Simulation summary

Calculations on an O atom (in a molecule with no bond to the surface; bonded to S; one of 2 alike) of intact adsorbed MeSO3H on amorphous SiO2 with 4.1 Si-CH3 per nm² (coverage 0.69 per nm²) with r2SCAN+rVV10 (remark: one small patch, and a learned potential made the glass) yield an O-S bond distance of 1.43 Å and a perpendicular height above the outermost heavy atom of the adsorbate-free substrate of -1.1 Å.